DFT results

1. (benzene)(1,3-cyclohexadiene)ruthenium adsorbed on bare θ-TaN(0001), ending in Ta, associative (non-dissociative) adsorption at 1.12 nm⁻²: r2SCAN+rVV10 (remark: the program warned about an electronic state; partly dissociated, with a bond stretched by over 18%; the surface is metastable, as it has a lower form) shortest bond from adsorbate C to surface Ta 2.23 Å, shortest bond from adsorbate Ru to surface Ta 2.62 Å, shortest bond from adsorbate H to surface Ta 2.00 Å, largest change in Ru-C bond length on adsorption 0.749 Å, largest change in C-C bond length on adsorption 0.099 Å, largest change in C-H bond length on adsorption 0.092 Å